Computed values

Task: estimate the hybrid DFT (HSE06) result for a neutral Mo vacancy (V_Mo) (14-fold site) in Mo₄Cr₃ [P6/mmm] (simulation box of 28 atoms).
Answer: density of states within about 0.4 eV of the Fermi level 0.632 states/eV per atom

Q: What does PET-OMat-S (machine-learned potential) give for a neutral Hf vacancy (V_Hf) in HfZrTi₃N₅ [R3m] (40 atoms per supercell, pure elements as reference)?
A: The formation energy is 2.64 eV.

Task: estimate the r2SCAN+rVV10 result for AlB2-type BaGa₂ [P6/mmm].
Answer: formation energy -0.58 eV/atom

Task: estimate the DFT (PBEsol) result for BaIrO₃ (barium iridium trioxide) [C2/c].
Answer: formation energy -1.68 eV/atom

Q: What does PET-OMat-S (machine-learned potential) give for CdSn3Se4 [R-3m]?
A: The formation energy is -0.45 eV/atom.

Q: What does HISS give for a Sb substitutional on Bi (Sb_Bi) in La₄GeBiTe₂ [P2/m] (1 out of 4)?
A: The density of states within about 0.4 eV of the Fermi level is 0.268 states/eV per atom.

Task: estimate the hybrid DFT (HSE06) result for F substituting for O in Sr2FeTaO6 [Fm-3m] (1 in 24) (remark: not the ground state).
Answer: net spin moment of the cell 19 μB

Q: What does DFT (LDA) give for NaHF2 [Pnnm]?
A: The calculated band gap is 6.80 eV.